Computed values

crystal	symmetry	case	theory	remark	result
Ag2TeI6	-	Sb substituting for Te in a sheet, 1 in 4	HSE06	-	substitution energy -0.3 eV
Zr2VN2(110) surface	C2/m, monoclinic	8.2 Å thick	PBEsol	-	density of states within about 0.2 eV of the Fermi level 0.618 states/eV per atom
ZrTi2Ir	Ama2, orthorhombic	-	PET-OMat-S (machine-learned potential)	-	highest zone-centre vibration of the computed cell 312.1 cm⁻¹
FeIr3	Pm-3m	-	BLYP	-	density of states within about 0.4 eV of the Fermi level 1.224 states/eV per atom; spin polarisation near the Fermi level 18.43 %
Cd3PbS4	Pm-3m, cubic	-	HSE06	doubtful: it includes the strain energy of another functional's geometry	formation energy -0.5 eV per atom
CaTlSCl	R3m	sheet, 3 layers	LDA	doubtful: the gap is so narrow that the bands may be crossed or inverted	theoretical smallest direct gap 0.429 eV
PdAg3	P6_3/mmc, hexagonal	neutral palladium-on-silver antisite, 24-atom supercell	HISS	doubtful	density of states within about 0.4 eV of the Fermi level 0.230 states/eV per atom
TiAu2Zn2(001) surface	Cmcm, orthorhombic	4.3 Å thick	r²SCAN	-	density of states within about 0.2 eV of the Fermi level 0.605 states/eV per atom
La4Ir2Rh	C2/m	(110) surface, 12.2 Å film	HSE12s	-	density of states within about 0.2 eV of the Fermi level 0.606 states/eV per atom
Sc2PtPdGa4	-	(010) thin film, ca. 8 Å thick, in the ordered crystal's own setting, outermost Ga sites occupied by Al	HISS	-	theoretical band gap 0.0 eV
Y3Ni2Si2(100) surface	Immm, orthorhombic	6.0 Å thick	r²SCAN	-	surface energy 1.6 J/m²
PdAu3In3Sn3	P3m1	neutral Pd-on-Sn antisite (6-fold site), 30-atom cell	HISS	doubtful	density of states within about 0.4 eV of the Fermi level 0.310 states/eV per atom